Calculated properties

With PET-OMat-S (machine-learned potential), we obtain for AuCuSn₈ (C222, #21) a formation energy of -0.04 eV per atom.
Calculations on Mn₄NbSc (P4/mmm, #123) with RPA@PBEsol (remark: doubtful: it includes the strain energy of another functional's geometry) yield a formation energy of 0.07 eV per atom.
With r²SCAN, we obtain for Au₆MgPd (I4/mmm, #139) a formation energy of -0.27 eV per atom.
With PBEsol, we obtain for Au₅Ni₄ (C2/m, #12) (magnetic ordering: ferromagnetic) a formation energy of 0.10 eV per atom.
Calculations on Al₅As₄In₂P₃ (R3m, #160) with PET-OMat-S (machine-learned potential) yield a formation energy of -0.42 eV per atom.
Calculations on BaGe₄O₆Sr (Amm2, #38) with optB88-vdW (remark: doubtful: it includes the strain energy of another functional's geometry) yield a formation energy of -2.01 eV per atom.
With r²SCAN, we obtain for CuNi₂Sn (Pmmn, #59) a formation energy of -0.12 eV per atom.
In experiments on TiO2 (P42/mnm), the formation enthalpy is -944 kJ/mol (rutile, 298 K). Calculations on rutile TiO2 (P42/mnm) with LAK (remark: doubtful: it includes the strain energy of another functional's geometry) yield a formation energy of -3.40 eV per atom.
With rev-vdW-DF2, we obtain for MoS₂Te₂V (R3m, #160) a formation energy of -0.62 eV per atom.
With mBEEF, we obtain for Ga₂GeSnY₃ (Cm, #8) (remark: doubtful: it includes the strain energy of another functional's geometry) a formation energy of -0.79 eV per atom.
With vdW-DF-C09, we obtain for cubic perovskite BaNbO3 (Pm-3m) a formation energy of -3.33 eV per atom.
Calculations on Mg4MnPd5 (P4/mmm) with r²SCAN (remark: not the ground state) yield a formation energy of -0.67 eV per atom.
With vdW-DF-cx, we obtain for TaZn2 (Fd-3m) (remark: doubtful: it includes the strain energy of another functional's geometry) a formation energy of -0.22 eV per atom.
Calculations on AgAu₂Sn₄ (R3̄m, #166) with r²SCAN yield a formation energy of -0.04 eV per atom.
Calculations on BaSc2FeO6 (R-3) with LDA (remark: doubtful: it includes the strain energy of another functional's geometry) yield a formation energy of -2.86 eV per atom.
Calculations on Pt₃SSe₂Te₃ (P3m1, #156) with rev-vdW-DF2 yield a formation energy of -0.35 eV per atom.
With r²SCAN, we obtain for TaO2 (I41/amd) a formation energy of -2.78 eV per atom.
With SevenNet-0+D3(BJ) (machine-learned potential), we obtain for Cl₄HgK₂ (C2/m, #12) (remark: doubtful: it relaxed to a cell whose proportions differ from the given one's by over 8%) a formation energy of -1.57 eV per atom.
With PBEsol, we obtain for CoInMgZr (F4̄3m, #216) a formation energy of -0.16 eV per atom.
Calculations on CdFe₂Ti (P4/mmm, #123) with RPA@PBEsol (remark: doubtful: it includes the strain energy of another functional's geometry) yield a formation energy of 0.02 eV per atom.
Calculations on Ag₂AsO₄Y (P2/m, #10) with LDA (remark: doubtful: it includes the strain energy of another functional's geometry) yield a formation energy of -1.47 eV per atom.
With SCAN, we obtain for OSn₂Zr₂ (P4/mmm, #123) (remark: doubtful: it includes the strain energy of another functional's geometry) a formation energy of -0.91 eV per atom.
Calculations on Ta₃Ti₂V₃ (Immm, #71) with SG4 yield a formation energy of 0.04 eV per atom.
Calculations on CoCu₄Ta (F4̄3m, #216) with PBEsol yield a formation energy of 0.07 eV per atom.
Calculations on Tl₆Zr (Fm3̄m, #225) with r²SCAN yield a formation energy of 0.07 eV per atom.
Calculations on Ag₂Mg₄Pd (R3̄m, #166) with PBEsol yield a formation energy of -0.31 eV per atom.
With SevenNet-l3i5 (machine-learned potential), we obtain for Ca₂NPSr (P4/mmm, #123) a formation energy of -0.94 eV per atom.
Calculations on AuSnZr (P6̄m2, #187) with WC (remark: doubtful: it includes the strain energy of another functional's geometry) yield a formation energy of -0.51 eV per atom.
Calculations on Se₂Te₂TiZr (P3m1, #156) with LDA (remark: doubtful: it includes the strain energy of another functional's geometry) yield a formation energy of -1.00 eV per atom.
With PET-OMat-S (machine-learned potential), we obtain for Cd₃MgSTe₃ (R3m, #160) a formation energy of -0.58 eV per atom.
Calculations on Hf₃PtSe₇Te (P3m1, #156) with rev-vdW-DF2 yield a formation energy of -1.09 eV per atom.
With LDA, we obtain for AlV₂ (Cmcm, #63) a formation energy of -0.14 eV per atom.